First-principles data

Q: What does DFT (r2SCAN) give for Al-terminated D023 Al3Zr(110) with a flat, clean surface (primitive in-plane cell)?
A: The top interlayer relaxation Δd<sub>12</sub> (negative = contraction) is -19.5 %.

Task: estimate the harmonic transition-state theory on r²SCAN+rVV10//rev-vdW-DF2 result for bond scission in Co(CH<sub>2</sub>CHCH<sub>2</sub>)(CO)* to give Co(CO)* and CH<sub>2</sub>CHCH<sub>2</sub>* on the CoSi(100) slab terminated by Co and Si and precovered with silicon at 12.8 atoms/nm² (cell cross-section 1.17 nm^2) (remark: the same calculation in rev-vdW-DF2 missed its lab check on clean surfaces' barriers; the surface itself rearranges; the layer rearranges into a higher form than its reference, and a lower one may exist; the slab's lower magnetic state isn't used).
Answer: log10(k<sub>1</sub>/s⁻¹), forward step, T = 200 °C 1.4, log10(k<sub>1</sub>/s⁻¹), forward step, T = 300 °C 3.5, log10(k<sub>1</sub>/s⁻¹), forward step, T = 400 °C 5.0 and log₁₀(k_−1/s⁻¹), reverse step, per site with θ = 1 for each reacting adsorbate, T = 300 °C -3.4